Computed values

Q: What does DFT-PBEsol give for Mg1 Pb1 S6 Zn4 in R3m, #160?
A: The calculated band gap is 0.90 eV.

Task: estimate the HSE06@PBE result for Ga1 In3 N4 in Cm, #8.
Answer: calculated band gap 1.06 eV

Q: What does HSE06@PBE give for K6 S4 Zn1 in P6$_{3}$mc, #186?
A: The calculated band gap is 2.98 eV.

Q: What does DFT-HSE06 give for Ge2 N4 Sn1 in R3m, #160?
A: The calculated band gap is 2.24 eV.

Task: estimate the DFT-PBE result for Al2 Bi1 La1 O6 in R32, #155.
Answer: calculated band gap 2.69 eV

Q: What does DFT-PBE give for KLiS2 in P3m1?
A: The calculated band gap is 1.20 eV.

Task: estimate the DFT (LDA) result for Fe1 Ni2 in Fmmm, #69.
Answer: calculated band gap 0.00 eV

Q: What does HSE06@PBE give for KYF4 in R-3m (+1.5% shear strain between [0001] and [1-100])?
A: The calculated band gap is 9.23 eV.

Q: What does HSE06@PBE give for Hf1 Se8 Zr3 in P$\bar{4}$3m, #215 (at 1 GPa)?
A: The calculated band gap is 1.51 eV.

Task: estimate the HSE06@PBE result for Ge2 Sb1 Te5 Y1 in P3m1, #156 (+1.6% uniaxial strain along [0001]).
Answer: calculated band gap 0.83 eV

Q: What does DFT-PBEsol give for Ge3 Ni4 Si1 in Pmn2$_{1}$, #31 (+3% uniaxial strain along [001])?
A: The calculated band gap is 0.00 eV.

Task: estimate the DFT-PBE result for MnF2 in P42/mnm (on the lattice of NiF2) (remark: doubtful: it relaxed to a cell whose proportions differ from the given one's by over 8%).
Answer: calculated band gap 1.92 eV
Experimentally, unstrained MnF2 (rutile, P42/mnm) has a band gap of 9.0 eV.

Task: estimate the PW91 result for Hf2V in P-3m1 (+2% biaxial strain in the (0001) plane).
Answer: calculated band gap 0.00 eV

Q: What does DFT (LDA) give for Ge2 Hf1 O8 Zr1 in Pmm2, #25?
A: The calculated band gap is 0.89 eV.

Task: estimate the HSE06@PBE result for Ag1 Cl2 Li1 in R$\bar{3}$m, #166 (-1% uniaxial strain along [0001]).
Answer: calculated band gap 4.15 eV

Q: What does rSCAN give for Ge1 O8 Si3 in Pmmm, #47?
A: The calculated band gap is 4.68 eV.

Q: What does AM05 give for Hf1 O8 Sn3 in P$\bar{4}$m2, #115?
A: The calculated band gap is 1.40 eV.

Q: What does DFT-PBE give for Al1 N6 Sc5 in C2/m, #12 (+1% uniaxial strain along [100], other dimensions held)?
A: The calculated band gap is 0.21 eV.

Task: estimate the DFT-PBEsol result for Cd1 Hg1 Se4 Zn2 in P3m1, #156 (remark: doubtful: the gap is so narrow that the bands may be crossed or inverted).
Answer: calculated band gap 0.09 eV

Task: estimate the DFT-r2SCAN result for O3 Ti1 Zn1 in Pm$\bar{3}$m, #221.
Answer: calculated band gap 0.00 eV
In experiments on O3 Ti1 Zn1 (R-3), the band gap is 3.06 eV.

Q: What does HSE06@PBE give for Al6 As1 P5 in P3m1, #156 (at 2 GPa)?
A: The calculated band gap is 1.93 eV.

Q: What does DFT-PBE give for Mo1 S1 in P6$_{3}$/mmc, #194?
A: The calculated band gap is 0.00 eV.

Q: What does HSEsol give for O4 Si1 Ti1 in P$\bar{6}$m2, #187 (+3% uniaxial strain along [1-100])?
A: The calculated band gap is 5.65 eV.

Task: estimate the GW (G₀W₀@PBE) result for zinc-blende ZnS in F-43m (+2.4% uniaxial strain along [111]).
Answer: calculated band gap 3.20 eV
Experimentally, unstrained ZnS (sphalerite, F-43m) has a band gap of 3.6 eV (at Γ).

Q: What does DFT (LDA) give for rhombohedral KNbO$_{3}$ in R3m, #160?
A: The calculated band gap is 2.34 eV.

Q: What does HSE03 give for HfSiO4 in P63mc?
A: The calculated band gap is 6.05 eV.
In experiments on HfSiO4 (amorphous), the band gap is 6.0 eV.

Task: estimate the DFT-HSE06 result for CaTiO2Se in P4/mmm.
Answer: calculated band gap 2.06 eV

Q: What does rSCAN give for Ba2TaIrO6 in P4/mmm?
A: The calculated band gap is 0.00 eV.

Q: What does DFT (LDA) give for WMoSi4 in C2/m (-1.5% uniaxial strain along [001])?
A: The calculated band gap is 0.00 eV.

Task: estimate the DFT-PBE result for Ba1 O6 Sr1 Ti2 in P4/mmm, #123.
Answer: calculated band gap 1.85 eV
In experiments on Ba0.5Sr0.5TiO3 (alloy, Pm-3m), the optical gap is 3.2 eV (film, spin-coated at 8000 rpm on Si, annealed at 850 C, Tauc plot from reflectance).

Q: What does HSE06@PBE give for Al3 B3 N5 P1 in Cm, #8?
A: The calculated band gap is 1.77 eV.

Q: What does DFT-PBEsol give for Al1 Ga2 In1 Sb4 in Pmm2, #25?
A: The calculated band gap is 0.15 eV.